Computed values

When gaseous OsOCl2 (name: dichlorooxoosmium) is calculated with binary-encounter-Bethe (BEB) theory on G0W0 levels//ωB97X-D3(BJ) (remark: not checked against measurements), the electron-impact ionization rate coefficient (Maxwellian electrons, kT = 2 eV) is 3.7e-16 m³/s, the electron-impact ionization rate coefficient (Maxwellian electrons, kT = 3 eV) is 2.9e-15 m³/s, the electron-impact ionization rate coefficient (Maxwellian electrons, kT = 5 eV) is 1.9e-14 m³/s and the electron-impact ionization rate coefficient (Maxwellian electrons, kT = 10 eV) is 9.7e-14 m³/s.
When gaseous COCl2 (name: carbonyl chloride) is calculated with binary-encounter-Bethe (BEB) theory on G0W0 levels//ωB97X-D3(BJ) (remark: not checked against measurements), the electron-impact ionization rate coefficient (Maxwellian electrons, kT = 2 eV) is 9.9e-17 m³/s, the electron-impact ionization rate coefficient (Maxwellian electrons, kT = 3 eV) is 1.1e-15 m³/s, the electron-impact ionization rate coefficient (Maxwellian electrons, kT = 5 eV) is 9.3e-15 m³/s and the electron-impact ionization rate coefficient (Maxwellian electrons, kT = 10 eV) is 5.6e-14 m³/s.
When gaseous WO2(NH2)2 (name: diamidodioxotungsten) is calculated with binary-encounter-Bethe (BEB) theory on G0W0 levels//ωB97X-D3(BJ) (remark: not checked against measurements), the electron-impact ionization rate coefficient (Maxwellian electrons, kT = 2 eV) is 2.5e-16 m³/s, the electron-impact ionization rate coefficient (Maxwellian electrons, kT = 3 eV) is 2.2e-15 m³/s, the electron-impact ionization rate coefficient (Maxwellian electrons, kT = 5 eV) is 1.6e-14 m³/s and the electron-impact ionization rate coefficient (Maxwellian electrons, kT = 10 eV) is 8.5e-14 m³/s.
We ran binary-encounter-Bethe (BEB) theory on Hartree-Fock orbitals with an ωB97M-V threshold on gaseous Sb(tBu)Cl2 (name: (tert-butyl)dichloroantimony) (remark: not checked against measurements) and found that its electron-impact ionization rate coefficient (Maxwellian electrons, kT = 2 eV) is 4.8e-16 m³/s, its electron-impact ionization rate coefficient (Maxwellian electrons, kT = 3 eV) is 3.9e-15 m³/s, its electron-impact ionization rate coefficient (Maxwellian electrons, kT = 5 eV) is 2.6e-14 m³/s and its electron-impact ionization rate coefficient (Maxwellian electrons, kT = 10 eV) is 1.4e-13 m³/s.
When gaseous Sn(CH2SiMe3)Cl3 (name: trichloro(trimethylsilylmethyl)tin) is calculated with binary-encounter-Bethe (BEB) theory on G0W0 levels//ωB97X-D3(BJ) (remark: not checked against measurements), the electron-impact ionization rate coefficient (Maxwellian electrons, kT = 2 eV) is 5.1e-16 m³/s, the electron-impact ionization rate coefficient (Maxwellian electrons, kT = 3 eV) is 5.1e-15 m³/s, the electron-impact ionization rate coefficient (Maxwellian electrons, kT = 5 eV) is 3.8e-14 m³/s and the electron-impact ionization rate coefficient (Maxwellian electrons, kT = 10 eV) is 2.1e-13 m³/s.
When gaseous Pt(CO)3(NMe3) (name: tricarbonyl(trimethylamine)platinum) is calculated with binary-encounter-Bethe (BEB) theory on G0W0 levels//ωB97X-D3(BJ) (remark: not checked against measurements), the electron-impact ionization rate coefficient (Maxwellian electrons, kT = 2 eV) is 1e-15 m³/s, the electron-impact ionization rate coefficient (Maxwellian electrons, kT = 3 eV) is 6.7e-15 m³/s, the electron-impact ionization rate coefficient (Maxwellian electrons, kT = 5 eV) is 3.8e-14 m³/s and the electron-impact ionization rate coefficient (Maxwellian electrons, kT = 10 eV) is 1.9e-13 m³/s.
When gaseous Zr(MeCp)(OMe) (name: methoxo(methylcyclopentadienyl)zirconium) is calculated with binary-encounter-Bethe (BEB) theory on G0W0 levels//ωB97X-D3(BJ) (remark: not checked against measurements), the electron-impact ionization rate coefficient (Maxwellian electrons, kT = 2 eV) is 3.1e-15 m³/s, the electron-impact ionization rate coefficient (Maxwellian electrons, kT = 3 eV) is 1.4e-14 m³/s, the electron-impact ionization rate coefficient (Maxwellian electrons, kT = 5 eV) is 5.7e-14 m³/s and the electron-impact ionization rate coefficient (Maxwellian electrons, kT = 10 eV) is 2.2e-13 m³/s.
We ran binary-encounter-Bethe (BEB) theory on Hartree-Fock orbitals with an ωB97M-V threshold on gaseous RuF3(NH2) (name: amidotrifluororuthenium) (remark: not checked against measurements; its ionization threshold is unsure; a ground state's spin is unsure) and found that its electron-impact ionization rate coefficient (Maxwellian electrons, kT = 2 eV) is 5.4e-17 m³/s and its electron-impact ionization rate coefficient (Maxwellian electrons, kT = 3 eV) is 6.3e-16 m³/s.
When gaseous Co(OMe) (name: methoxocobalt) is calculated with binary-encounter-Bethe (BEB) theory on G0W0 levels//ωB97X-D3(BJ) (remark: not checked against measurements; a ground state's spin is unsure; spin-contaminated), the electron-impact ionization rate coefficient (Maxwellian electrons, kT = 2 eV) is 4.6e-16 m³/s, the electron-impact ionization rate coefficient (Maxwellian electrons, kT = 3 eV) is 2.8e-15 m³/s, the electron-impact ionization rate coefficient (Maxwellian electrons, kT = 5 eV) is 1.5e-14 m³/s and the electron-impact ionization rate coefficient (Maxwellian electrons, kT = 10 eV) is 6.7e-14 m³/s.
When gaseous LuF (name: lutetium monofluoride) is calculated with binary-encounter-Bethe (BEB) theory on G0W0 levels//ωB97X-D3(BJ) (remark: not checked against measurements), the electron-impact ionization rate coefficient (Maxwellian electrons, kT = 2 eV) is 1.1e-15 m³/s, the electron-impact ionization rate coefficient (Maxwellian electrons, kT = 3 eV) is 5e-15 m³/s, the electron-impact ionization rate coefficient (Maxwellian electrons, kT = 5 eV) is 1.9e-14 m³/s and the electron-impact ionization rate coefficient (Maxwellian electrons, kT = 10 eV) is 6.2e-14 m³/s.
When gaseous InEt2(hmds) (name: (bis(trimethylsilyl)amido)diethylindium (INCA-1)) is calculated with binary-encounter-Bethe (BEB) theory on G0W0 levels//ωB97X-D3(BJ) (remark: not checked against measurements), the electron-impact ionization rate coefficient (Maxwellian electrons, kT = 2 eV) is 1.3e-15 m³/s, the electron-impact ionization rate coefficient (Maxwellian electrons, kT = 3 eV) is 1e-14 m³/s, the electron-impact ionization rate coefficient (Maxwellian electrons, kT = 5 eV) is 6.5e-14 m³/s and the electron-impact ionization rate coefficient (Maxwellian electrons, kT = 10 eV) is 3.3e-13 m³/s.
When gaseous CoH2 (name: cobalt dihydride) is calculated with binary-encounter-Bethe (BEB) theory on G0W0 levels//ωB97X-D3(BJ) (remark: not checked against measurements), the electron-impact ionization rate coefficient (Maxwellian electrons, kT = 2 eV) is 1.8e-16 m³/s, the electron-impact ionization rate coefficient (Maxwellian electrons, kT = 3 eV) is 1.4e-15 m³/s, the electron-impact ionization rate coefficient (Maxwellian electrons, kT = 5 eV) is 8.4e-15 m³/s and the electron-impact ionization rate coefficient (Maxwellian electrons, kT = 10 eV) is 3.9e-14 m³/s.
When gaseous LaH(tBu)2 (name: bis(tert-butyl)hydridolanthanum) is calculated with binary-encounter-Bethe (BEB) theory on G0W0 levels//ωB97X-D3(BJ) (remark: not checked against measurements), the electron-impact ionization rate coefficient (Maxwellian electrons, kT = 2 eV) is 2.5e-15 m³/s, the electron-impact ionization rate coefficient (Maxwellian electrons, kT = 3 eV) is 1.3e-14 m³/s, the electron-impact ionization rate coefficient (Maxwellian electrons, kT = 5 eV) is 6.2e-14 m³/s and the electron-impact ionization rate coefficient (Maxwellian electrons, kT = 10 eV) is 2.6e-13 m³/s.
We ran binary-encounter-Bethe (BEB) theory on G0W0 levels//ωB97X-D3(BJ) on gaseous NbBr5 (name: niobium pentabromide) (remark: not checked against measurements) and found that its electron-impact ionization rate coefficient (Maxwellian electrons, kT = 2 eV) is 8.9e-16 m³/s, its electron-impact ionization rate coefficient (Maxwellian electrons, kT = 3 eV) is 7.4e-15 m³/s, its electron-impact ionization rate coefficient (Maxwellian electrons, kT = 5 eV) is 4.6e-14 m³/s and its electron-impact ionization rate coefficient (Maxwellian electrons, kT = 10 eV) is 2.2e-13 m³/s.
When gaseous Ni(C2H4)(CO) (name: carbonyl(ethylene)nickel) is calculated with binary-encounter-Bethe (BEB) theory on G0W0 levels//ωB97X-D3(BJ) (remark: not checked against measurements), the electron-impact ionization rate coefficient (Maxwellian electrons, kT = 2 eV) is 7.5e-16 m³/s, the electron-impact ionization rate coefficient (Maxwellian electrons, kT = 3 eV) is 4.2e-15 m³/s, the electron-impact ionization rate coefficient (Maxwellian electrons, kT = 5 eV) is 2.1e-14 m³/s and the electron-impact ionization rate coefficient (Maxwellian electrons, kT = 10 eV) is 9.4e-14 m³/s.
When gaseous Sc(tBu)Cl2 (name: (tert-butyl)dichloroscandium) is calculated with binary-encounter-Bethe (BEB) theory on G0W0 levels//ωB97X-D3(BJ) (remark: not checked against measurements), the electron-impact ionization rate coefficient (Maxwellian electrons, kT = 2 eV) is 6e-16 m³/s, the electron-impact ionization rate coefficient (Maxwellian electrons, kT = 3 eV) is 4.8e-15 m³/s, the electron-impact ionization rate coefficient (Maxwellian electrons, kT = 5 eV) is 3.2e-14 m³/s and the electron-impact ionization rate coefficient (Maxwellian electrons, kT = 10 eV) is 1.6e-13 m³/s.